Calculated properties

When In2Bi2S5 (space group P-3m1) (on the lattice of In2Bi2Se5) is calculated with r²SCAN+D3(BJ), the density of states N(E) averaged over approximately EF ± 0.2 eV is 0.231 states/eV per atom. We ran HSEsol on PtNi5 (space group P-6m2) (+0.75% biaxial strain in the (0001) plane) and found that its density of states N(E) averaged over approximately EF ± 0.2 eV is 0.402 states/eV per atom, its spin polarization P close to the Fermi level is -37.62 % and its largest single-site spin moment (m_max) is 1.278 μ_B.